Simulation summary

| crystal | space group | method | calculated minimum direct band gap [eV] | calculated band gap in the presence of spin-orbit coupling [eV] |
|---|---|---|---|---|
| Ba2P2TeO9 | P-1, triclinic | hybrid DFT (HSE06) | 5.18 | 5.12 |